## GaAl₆ScN₈ in P3m1, +3.6% [0001] uniaxial strain
MACE-MPA-0+D3(BJ) (machine-learned potential) results
energy relative to the unstrained cell: 11.72 meV/atom
uniaxial stress, positive in tension: 9.894 GPa

## Co₃Y in R3̄m, [0001] axis strained by +2.4%, remaining dimensions unchanged
MACE-MPA-0 (machine-learned potential) results
energy relative to the unstrained cell: 5.590 meV/atom
uniaxial stress, positive in tension: 5.013 GPa